{"formula": "hydroxylated monoclinic HfO2(-111), with 2.3 terminal OH and 2.3 bridging OH per nm²", "case": "band of the bend of OH bonded to two Hf (mixed with the W-O stretch of O bonded to W; the highest in wavenumber of 4 such; one mode per cell) at the reacting site after the step O-H* + WF6 → O-WF5* + HF, 1.3 nm² cell", "xc": "DFT (PBEsol)", "remark": "not checked against measurements; the product may have lower forms", "infrared intensity (per cell, field normal to the surface) [km/mol]": 0.9}
{"formula": "single Pd atom on freestanding graphene containing a C monovacancy at 4% biaxial tension", "xc": "HSE06+rVV10 on r²SCAN+rVV10 geometries", "remark": "the same calculation in r2SCAN+rVV10 missed its lab check; the saddle is unconfirmed", "energy relative to the free atom (at the transition state for passing through) [eV]": -4.22, "energy relative to an adatom on the pristine sheet (at the transition state for passing through) [eV]": -2.78}
{"formula": "clean α-Al2O3(0001)", "case": "Si atom (in C4H12NSi; bonded to 2 C and N, and to O of the surface) of the adsorbed product of the step SiMe2(NMe2)2 → SiMe2(NMe2)* + NMe2*, at a coverage of 0.73/nm²", "xc": "r²SCAN+rVV10", "remark": "the product may have lower forms", "shortest bond length Si-C [Å]": 1.84, "longest bond length Si-C [Å]": 1.86, "bond length Si-N [Å]": 1.87, "bond length Si-O (to the surface) [Å]": 1.70, "height above the adsorbate-free surface's top heavy atom [Å]": 1.8}
{"formula": "Sc-doped polar orthorhombic HfO2 (Pca2₁) with Sc on 6.25% of cation sites and charge-compensating vacancies on 1.56% of O sites", "case": "coherently strained (111) film, +2% biaxial, disorder represented by one Hf30Sc2O63 quasirandom cell, single ferroelectric domain, 1-axis long, 3-axis parallel to the fluorite-referenced polarization", "xc": "r2SCAN meta-GGA", "remark": "not checked against measurements", "elastic constant C11 [GPa]": 274, "elastic constant C22 [GPa]": 380, "elastic constant C33 [GPa]": 385, "elastic constant C23 [GPa]": 112, "elastic constant C13 [GPa]": 67, "elastic constant C12 [GPa]": 97}
{"formula": "CF2C(O)CCO* → CFC(O)CCO* + F* on Cu(111)", "xc": "optB88-vdW//rev-vdW-DF2", "remark": "the same calculation in rev-vdW-DF2 missed its lab check", "activation barrier from the adsorbed reactant [eV]": 0.56}
{"formula": "a-InGaZnO (In:Ga:Zn = 10:1:1)", "case": "O atom (bonded to 3 In; 2.93 Å from the defect) at an O vacancy holding one H (charge +1; as H on metal; the missing O was bonded to 3 In; nearest metals In at 1.8 Å, In at 2.2 Å, In at 2.3 Å, In at 3.2 Å and In at 3.6 Å)", "xc": "r2SCAN meta-GGA", "remark": "not checked against measurements; a learned potential made the glass; without the cell's charged background, about 0.2 eV higher per unit of positive charge; with the core hole its sign may differ", "initial-state O 1s binding-energy shift (relative to its element's mean in the defect-free film) [eV]": 0.35, "initial-state O 1s binding-energy shift (relative to the same atom without the defect) [eV]": 0.35}
{"formula": "OH⁻-induced splitting of the Si–N bond of the water-solvated silicon nitride cluster Si(OH)3-NH2", "case": "1 further explicit water, etchant at 1 mol/L, associative path", "xc": "r²SCAN-D4/SMD//B3LYP-D4", "remark": "this method missed its lab check; the change with temperature is unreliable; with so few waters the separated reactants lie too high, so the etchant seems too reactive; ωB97M-V's Si-N barriers are far below those from measured etch rates", "log10 of the Eyring rate per bond in s⁻¹ (80 °C, 1 mol/L of etchant)": 5.7}
{"formula": "Re on Mo's site in free-standing monolayer 2H-MoTe2", "xc": "dielectric-dependent range-separated hybrid r²SCAN", "remark": "such values missed their lab check", "transition level above valence band (+1/0) [eV]": 1.05, "transition level below conduction band (+1/0) [eV]": 0.85, "transition level relative to the vacuum level (+1/0) [eV]": -4.34, "transition level above valence band (0/-1) [eV]": 1.61, "transition level below conduction band (0/-1) [eV]": 0.29, "transition level relative to the vacuum level (0/-1) [eV]": -3.79}
{"formula": "gaseous MoOCl2", "xc": "ωB97M-V//ωB97X-D3(BJ)", "remark": "the singlet is spin-contaminated, so the true gap may be twice this", "energy of the singlet relative to the triplet [kJ/mol]": 27.1}
{"formula": "Al substituting for one Si atom at a depth of 4.4 Å in Si-terminated C54 TiSi2(111)", "case": "crystal axes a, b, c in order of increasing length", "xc": "RPBE on rescaled rev-vdW-DF2 geometries", "remark": "the same calculation in rev-vdW-DF2 missed its lab check on pure metals; the clean surface is partly reconstructed", "substitution energy (Al taken from solid Al, Si returned to solid Si) [eV]": 0.28}
{"formula": "amorphous ternary oxide containing indium and zinc in a mole ratio of 1 to 5", "case": "Zn atom (bonded to 4 O; to 5 O without the defect; 2.54 Å from the defect) at an O vacancy (charge +2; the missing O was bonded to 4 Zn; nearest metals Zn at 2.0 Å, Zn at 2.4 Å, Zn at 2.4 Å, Zn at 2.5 Å and Zn at 3.2 Å)", "xc": "r2SCAN meta-GGA", "remark": "such values missed their lab check; a learned potential made the glass; includes a lasting rearrangement of the glass", "quadrupole coupling C_Q of ⁶⁷Zn [MHz]": -12.2, "field-gradient asymmetry η": 0.62}
{"formula": "aqueous conversion of [Cu(C3H2O4)(H2O)3] (square pyramidal, doublet, ligand bound by 2 carboxyl O) to [Cu(C3H2O4)(H2O)4] (octahedral, doublet, ligand bound by 2 carboxyl O)", "case": "balanced by liquid water; ligand, in any protonation state: malonate", "xc": "r²SCAN-D4/SMD//B3LYP-D4 with no outer waters", "remark": "not checked against measurements", "standard Gibbs energy change at 25 °C [kJ/mol]": 3.5}
{"formula": "WS2/MoS2/WS2 trilayer with AbA CaC AcA stacking (bottom to top)", "case": "sites labeled bottom to top, uppercase for anions and lowercase for cations, strained to the same lattice parameter", "xc": "HSE06 on r²SCAN+rVV10 geometries", "remark": "not checked against measurements", "share of the conduction band minimum on layer 2 from the bottom [%]": 100, "share of the conduction band minimum on layer 3 from the bottom [%]": 0.00}
{"formula": "gas-phase reaction Mo(CO)5(SMe2) → Mo(CO)5 + Me2S", "xc": "a collision-limit estimate on CCSD(T)//PBE0-D3(BJ)", "remark": "not checked against measurements", "log10 of an upper bound on the high-pressure rate constant in s⁻¹ (200 °C)": 3.0, "log10 of an upper bound on the high-pressure rate constant in s⁻¹ (300 °C)": 5.7, "log10 of an upper bound on the high-pressure rate constant in s⁻¹ (400 °C)": 7.6}
{"formula": "clean Si0.5Ge0.5(001)-2×1", "case": "band of the bend of SiH bonded to two Ge and Si (2 modes per cell) at the reacting site after the step SiH2Cl2(g) → SiHCl2* + H* (at the two atoms of one dimer (bare Si and bare Si)), 2.5 nm² per periodic cell", "xc": "rev-vdW-DF2", "remark": "not checked against measurements; the product may have lower forms", "infrared intensity (per cell, field normal to the surface) [km/mol]": 0.6}
{"formula": "InGaZnO4 (amorphous)", "case": "O atom (bonded to 2 In, 1 Ga and 1 Zn; 3.25 Å from the defect) at an O vacancy holding two H (charge +2; as one H on metal and a hydroxyl; the missing O was bonded to 2 In and 1 Ga; nearest metals Ga at 1.8 Å, In at 2.1 Å, In at 3.0 Å, Ga at 3.7 Å and Ga at 3.7 Å)", "xc": "r2SCAN meta-GGA", "remark": "such values missed their lab check; a learned potential made the glass", "quadrupole coupling C_Q of ¹⁷O [MHz]": -3.72, "field-gradient asymmetry η": 0.77}